Simulation summary

formula, system, method, remark, result
clean Cu(110), "N atom (in NH2; bonded to 2 H, and to 2 Cu of the surface; one of 2 alike) of the adsorbed product of the step N2H4 → NH2* + NH2* (N2H4 dissociates at its N-N bond), coverage = 0.93/nm2", RPBE ΔSCF on r2SCAN+rVV10 geometries, not checked against measurements; the product may have lower forms, "E_B(N 1s) + Φ(adsorbate-free surface) − E_B(N 1s, N bonded to 2 H and N in N2H4 gas) -3.92 eV"
unsupported 5-cation-layer Hf0.5Zr0.5O2 (101) slab cleaved from the tetragonal P42/nmc phase, "Miller indices referred to a 3.6 × 3.6 × 5.2 Å cell, alternating Hf and Zr planes, 1 O each replaced by 2 Cl per surface per 45 Å² cell", r2SCAN on r2SCAN+rVV10 geometries, not checked against measurements; the bare film is only metastable, "ΔE_rxn per O exchanged for 2 Cl (clean-slab reference, HCl consumed, H2O formed, negative if favored) -2.072 eV"